Simulation summary

[ωB97M-V/SMD//B3LYP-D4 with 12 explicit outer waters] ligand-exchange equilibrium [Ce(H2O)8]³⁺ + H2P2O7²⁻ ⇄ [Ce(H2P2O7)(H2O)7]⁺ + H2O in aqueous medium, ligand, in any protonation state: pyrophosphate (remark: this method missed its lab check; the method's mean absolute error on like measurements is 2.5 log units): base-10 logarithm of the binding constant K at 25 °C = 4.3, standard free energy of reaction (ΔG°_r, 25 °C) = -24.5 kJ/mol
[rev-vdW-DF2] bare RuAl(110) surface, ordered monolayer of the thiol C11H22S (R-SH → RS* + ½ H2, R = undec-10-enyl), 3.99 molecules per nm², 1 per cell (remark: this kind of calculation missed its lab check; r2SCAN+rVV10's magnetism here may be an artefact; such changes were mostly too negative): work function change upon coating = -0.95 eV
[HISS] O_i near the a-ZrO2/a-SiO2 interface, 0.6 Å into the amorphous ZrO2 from interface 1, bonded to 2 O at charge +2, bonded to 2 Si + 1 Zr at charge -2 (remark: one site in one model; the defect moves or rebonds away from this site; its depth differs with its charge; the same calculation in HSE06 missed its lab check): E(+2/+1) − E_V, with E_V of amorphous ZrO2 = 0.37 eV
[DFT (r2SCAN)] Mo3Si (Pm-3n), Sn migration by the interstitial mechanism: Bader charge on Sn in the most stable configuration = -0.31 e, local magnetic moment on Sn in the most stable configuration = 0 Bohr magnetons, relaxation volume in the lowest-energy state = 28.5 Å³, minimum Sn-Mo distance in the ground state = 2.78 Å
[r2SCAN+rVV10] 5-atom Ti cluster on the Rh(111) surface, lowest form found, unreacted with the surface (remark: this method missed its lab check; a larger cell may hold a lower, longer shape; the program warned about an electronic state; the slab's magnetism may be an artefact): cluster binding energy per atom vs. separated adatoms on the surface (positive = bound) = -0.38 eV, detachment energy of one atom to an isolated adatom = -0.84 eV, E_f/atom, referenced to the bulk metal = -0.94 eV, average binding energy per atom of the supported cluster, free-atom reference (positive = bound) = 5.81 eV
[r2SCAN+rVV10] TiN(111) slab with a full monolayer of NH at the lattice sites of the next N layer, band of the antisymmetric Mo-O stretch of O bonded to Mo (one mode per cell) at the reacting site after the step N-H* + MoO2Cl2 → N-MoO2Cl* + HCl, 0.9 nm² cell (remark: such values missed their lab check in r2SCAN+rVV10; an idealized termination; the product may have lower forms): harmonic vibrational frequency = 933 cm⁻¹, harmonic vibrational frequency upon H-to-D isotopic substitution = 928 cm⁻¹
[PBEsol on HSE06 geometries] amorphous In3GaZn2O8 capped with amorphous Al2O3, O vacancy with added S (charge +4; 1.3 Å into the amorphous In3GaZn2O8 from the interface; nearest its centre are S at 0.0 Å, O at 1.6 Å and O at 1.7 Å) in a stack (remark: atoms' shifts narrowly missed their lab check; one small model of the interface; includes a wider rearrangement of the stack; atoms move off their sites; the passivant doesn't stay bonded at the defect): defect-induced In 3d BE shift in the initial-state approximation (one atom, 3.5 Å from the defect center) = 1.27 eV, defect-induced O 1s BE shift in the initial-state approximation (one atom, 3.5 Å from the defect center) = 0.69 eV, defect-induced Al 2p BE shift in the initial-state approximation (one atom, 3.5 Å from the defect center) = 1.14 eV, defect-induced O 1s BE shift in the initial-state approximation (one atom, 3.7 Å from the defect center) = 0.95 eV
[HSE06 on r2SCAN geometries] amorphous Ga-Zn oxide (Ga:Zn = 5:1), O atom (neighbours Ga at 1.82 Å (which has 3 O), Ga at 1.91 Å (5 O), Zn at 1.97 Å (5 O); 2.67 Å from the defect) at an O vacancy with one H 2.5 Å away (charge 0; as H on metal; the missing O was bonded to 2 Ga and 1 Zn; the metals nearest to the vacant site are Ga at 1.7 Å, Ga at 1.8 Å, Zn at 2.4 Å, Ga at 2.9 Å and Ga at 3.1 Å) (remark: a learned potential made the glass; this form is never the stable one in HSE06): s-projected atomic spin population (PAW sphere) = 0.003 electrons, p-projected spin density integrated over the atomic PAW sphere = 0.058 electrons
[rev-vdW-DF2//r2SCAN+rVV10] CuCl(110) facet, reaction Cu* + Cl* + HNMe2(g) → Cu vacancy + Cu(NMe2)(g) + HCl(g) at a top Cu atom (originally bonded to 3 Cl), 1.60 nm² cell (remark: r2SCAN+rVV10 missed its lab check on which materials etch; the whole slab distorted, so it may not be the real surface): energy of the overall reaction per atom removed = 3.83 eV
[LAK on r2SCAN geometries] amorphous In-Zn oxide (In:Zn = 2:1), O atom (bonded to 2 In and 2 Zn at 1.99 to 2.26 Å), defect-free, quenched sample 3 (remark: such values missed their lab check; a learned potential made the glass): ¹⁷O quadrupolar coupling constant C_Q = 1.19 MHz
[DD-r2SCAN] monoclinic HfO2 (P2_1/c, monoclinic), defect pair of interstitial fluorine and niobium at the hafnium position (F_i–Nb_Hf), in its lowest form at each charge (remark: not checked against measurements): (+1/0) level relative to the valence band maximum = 1.52 eV, pressure coefficient of the (+1/0) transition level relative to the valence band maximum = 22 meV/GPa, pressure coefficient of the (+1/0) transition level relative to the conduction band, as depth below the CBM = -14 meV/GPa
[transition-state theory on r2SCAN+rVV10] Si(100)-(2×1), with one H on each dimer atom, etch step (*Si)SiBr3 + Br(g) → *Si• + SiBr4(g) (Br• breaking the last Si-Si back bond; once the site has reacted with 2 HBr), 1.18 nm² cell (remark: this method missed its lab check on barriers; a barrierless path may exist; semilocal DFT tends to lower or remove radicals' barriers; the path was followed in a higher electronic state): log10 of the unimolecular rate constant in s⁻¹ at 25 °C, adsorbed state to transition state = 1.1, log10 of the unimolecular rate constant in s⁻¹ at 250 °C, adsorbed state to transition state = 5.9, log10 of the unimolecular rate constant in s⁻¹ at 600 °C, adsorbed state to transition state = 8.4
[DFT (r2SCAN)] P-4m2 InAlP2 doped with 3.4×10^20 cm^-3 S on P sites (1.56% substitution), ordered alloy, periodic array of neutral dopants, at the undoped r2SCAN lattice, no spin-orbit coupling (remark: the same calculation in HSE06 missed its lab check): optical mass m_opt of the unperturbed host bands filled to the same electron concentration = 0.428 m_0, bare plasma energy for the same number of electrons in the rigid bands of the undoped host = 1.05 eV
[DFT (r2SCAN)] diamond-cubic Ge (Fd-3m), Al on Ge's site next to interstitial H, at the measured lattice, charge 0, Cs symmetry, local vibrational mode: the highest of 5, an asymmetric Ge-H-Al stretch (remark: the cell may be too small; rough, as the stretch pulls hard on its neighbours): harmonic frequency = 2111 cm⁻¹, harmonic mode frequency ω (64-site supercell, Brillouin zone sampled at one point) = 2045 cm⁻¹, harmonic frequency with the defect's H replaced by D = 1500 cm⁻¹
[RPBE//rev-vdW-DF2] *BHF → *BH + *F over Ir(100) (remark: not checked against measurements): reaction energy for separately adsorbed reactants and products = 0.03 eV
[HSE06 on r2SCAN geometries] amorphous In-Ga-Zn oxide (In:Ga:Zn = 2:3:1), O atom (bonded to 1 In and 2 Ga; 4.00 Å from the defect) at an O vacancy holding one H (charge +1; as H on metal; the missing O was bonded to 1 In, 1 Ga and 1 Zn; nearest metals In at 1.7 Å, Zn at 2.1 Å, Ga at 2.4 Å, In at 3.2 Å and In at 3.4 Å) (remark: such values missed their lab check; a learned potential made the glass; includes a lasting rearrangement of the glass): ¹⁷O quadrupolar coupling constant C_Q = 4.45 MHz
[DFT (r2SCAN)] Mo (Im-3m), Ni-O pair (Ni on Mo's site and interstitial O), 108-site supercell, 1.95 Å apart, sharing no host neighbours, O beside 5 Mo: shortest oxygen-molybdenum distance = 1.99 Å
[RPBE on rescaled rev-vdW-DF2 geometries] outdiffusion of atomic chlorine at the cobalt/silicon-terminated CoSi(100) surface, 1.3 Cl atoms/nm², from its most stable site 2.15 to 4.3 Å deep to that on the surface (remark: not checked against measurements; metastable, as a structure with a displaced host atom lies over 1 eV lower; a lower route may have been missed; the saddle leads to a state with a displaced host atom; not the effective barrier, as the route passes a lower minimum that would trap the atom): transition-state energy relative to the initial state, excluding zero-point energy = 0.07 eV
[DFT (r2SCAN)] amorphous gallium-zinc oxide (1:5 Ga:Zn), O atom (bonded to 4 Zn; 3.08 Å from the defect) at an O vacancy holding two H (charge 0; as two H on metals; the missing O was bonded to 4 Zn; nearest metals Zn at 1.6 Å, Zn at 2.1 Å, Zn at 2.1 Å, Zn at 2.7 Å and Zn at 3.5 Å) (remark: not checked against measurements; a learned potential made the glass; includes a lasting rearrangement of the glass; with the core hole its sign may differ): O 1s XPS binding energy shift (initial-state approximation) referenced to the mean of all O sites in the defect-free film = 0.44 eV, initial-state ΔBE(O 1s) vs. the same atom without the defect = 0.06 eV
[r2SCAN ΔSCF] amorphous indium-gallium oxide (1:1 In:Ga), nearest metal to an H on metal at interstitial H (charge -1) (remark: not checked against measurements; a learned potential made the glass; without the cell's charged background, about 0.2 eV higher per unit of positive charge; some sites include a lasting rearrangement of the glass; most sites probably have a lower form): In 3d XPS binding-energy shift from the element's average in the defect-free film (lowest of 12 sites occupied by In) = -0.77 eV, XPS binding-energy shift of In 3d from the indium average in the defect-free film (highest value among 12 sites where the probed atom is In) = 0.34 eV, mean In 3d binding-energy shift of the 4 sites coordinated by 4 O and 1 H, referenced to the mean for In in the defect-free film = -0.12 eV, mean In 3d binding-energy shift of the 6 sites coordinated by 5 O and 1 H, referenced to the mean for In in the defect-free film = -0.46 eV
[ωB97M-V/SMD//B3LYP-D4] third transition state in the aqueous cleavage of the Si-Si bond of Si(OH)3-Si(SiH3)2GeH3 (a cluster model of SiGe) by OH⁻, 3 further explicit waters, etchant at 1 mol/L, associative path; at this point: H transfer: IAO charge on the central Si atom = 1.91 e, IAO partial charge of the leaving silicon atom = -0.30 e
[RPBE//r2SCAN+rVV10] 4H-SiC(0001) with each top Si singly capped by H, 12.2 H per nm² of which are replaced by Cl, reaction H(surface) + 1/2 Cl2(g) → Cl(surface) + 1/2 H2(g), 0.98 nm² cell (remark: r2SCAN+rVV10 missed its lab check on metals; a rebuilt layer, which a real surface needn't reach; on the hexagonally stacked one of this polytype's two terraces): mean energy change of the reaction on going from zero to this coverage = -0.91 eV
[r2SCAN molecular dynamics] initially adsorbate-free GaAs(110) slab with Cl added at an areal density of 1.5 nm⁻², recoil ejection of AsCl from the surface, kick along the outward normal to the group AsCl as a whole, which has 3 As-Ga bonds to the surface and whose As lies 1.99 Å below the highest atom, 1.35 nm² cell at 0 K (remark: not checked against measurements; the threshold for a recoil of one of its atoms alone could be quite different): E_th for recoil ejection = 6.03 eV, recoil threshold in units of the frozen-atom removal energy = 1.30
[PBE0-D3(BJ) on r2SCAN+rVV10 geometries] glassy In2O3, one H2 molecule, at one cell's bottleneck, in a ring of 4 In and 4 O atoms, centred 1.74 Å from the nearest atom of the undisturbed glass, closest contact H to O 1.67 Å (remark: not checked against measurements; a learned potential made the glass; bonds of the glass change; for the intact gas, which may also react with the glass): bottleneck energy of the easiest permeation path through the glass, relative to the permeant in vacuum = 1.85 eV, E_a for diffusion (highest transition state on the easiest route through the glass vs. the most stable site) = 1.95 eV
[hybrid DFT (HSE06)] wurtzite GaN (P63mc), Mn on Ga's site next to S on N's site, charge 0, spin 5/2, about Cs symmetry, nucleus: Ga with 4 N at 1.91 to 1.97 Å, 3.3 Å from the atom with the most spin (remark: the isotropic part lacks core polarization): A_iso(⁶⁹Ga) = 9.12 MHz, Ga-69 dipolar hyperfine constant A_dip (A∥ = A_iso + 2A_dip) = 0.76 MHz
[HISS] near-interface H_i at the GaN(0001)/Al2SiO5 interface, 2.4 Å into the GaN from interface 2, the N face, (000-1), of GaN against Al2SiO5, bonded to 1 Ga + 1 N at charge +1, bonded to 2 Ga at charge -1 (remark: one site in one model; one charge is only metastable; the same calculation in HSE06 missed its lab check): trap energy E_T − E_V for the +1/0 transition, with respect to the GaN valence band = 5.29 eV
[DFT (r2SCAN)] Pt (Fm-3m), in tension along [111], other stresses relaxed (remark: a lower, probably false magnetic state was set aside): stored elastic energy at 1% elongation = 0.7 meV per atom, stored elastic energy at 2.5% elongation = 4.2 meV per atom
[PBEsol (partly with r2SCAN force constants) + T-matrix and Boltzmann transport] ZnInGaO4 (R3m, rhombohedral), barium at the indium position (BaIn), ordered model, charge -1, no free-carrier scattering, 1e20 defects/cm³ (remark: the same calculation in r2SCAN missed its lab check on dopants that give free carriers; the defect's scattering is probably a little low; the real, disordered material conducts heat much less well): average phonon-defect scattering rate at 0.5 THz = 0.023 ns⁻¹, average phonon-defect scattering rate at 1 THz = 0.62 ns⁻¹, average phonon-defect scattering rate at 1.5 THz = 4.3 ns⁻¹, average phonon-defect scattering rate at 2 THz = 7.3 ns⁻¹, average phonon-defect scattering rate at 3 THz = 56 ns⁻¹, average phonon-defect scattering rate at 4 THz = 48 ns⁻¹
[PW6B95-D3(BJ)//ωB97X-D3(BJ)] intermediate of the gas-phase reaction Hf(CH3)2Cp2 + Si(OH)3(Si(OH)3) → Hf(Si(OH)3)(CH3)Cp2 + Si(OH)3(CH3), singlet, whose only reacting bonds are the old Si-Si and the new Si-C; second reactant: a molecular model of an oxygen vacancy, which is an Si-Si bond; surface modeled: silica (remark: not checked against measurements): H(298 K) − ΣH(free reactants, 298 K) = -90.8 kJ/mol
[ωB97X-D3(BJ)] transition state of the gas-phase abstraction TiCpCl3 + GeH3 → TiCpCl2 + GeH3Cl, doublet path: magnitude of the imaginary wavenumber = 331 cm⁻¹, Ti–Ge bond length (additional bond between the reactants) = 4.09 Å, bond order (Mayer) of the additional Ti···Ge bonding interaction between the reactants = 0.14, Cl–Ge bond length (additional bond between the reactants) = 3.08 Å, bond order (Mayer) of the additional Cl···Ge bonding interaction between the reactants = 0.12, Hirshfeld charge of the first reactant fragment = -0.01 e
[HISS] B on Si's site with added H near the interface of nitrided SiO2 on 4H-SiC(11-20), 1.9 Å into the 4H-SiC from interface 1 (remark: one site in one model; one charge is only metastable; its depth differs with its charge; the same calculation in HSE06 missed its lab check): ε(0/-2) − E_VBM, 4H-SiC = 4.12 eV, ε(-1/-2) − E_VBM, 4H-SiC = 4.14 eV
[G0W0@ωB97X-D3(BJ)//ωB97X-D3(BJ)] gaseous CuCp(py), name: (cyclopentadienyl)(pyridine)copper (remark: not checked against measurements): BE of occupied level 1 (levels counted from the highest, degeneracies grouped) = 6.6 eV, BE of occupied level 2 (levels counted from the highest, degeneracies grouped) = 7.9 eV, BE of occupied level 3 (levels counted from the highest, degeneracies grouped) = 8.5 eV, BE of occupied level 4 (levels counted from the highest, degeneracies grouped) = 9.0 eV, BE of occupied level 5 (levels counted from the highest, degeneracies grouped) = 9.1 eV, BE of occupied level 6 (levels counted from the highest, degeneracies grouped) = 10.4 eV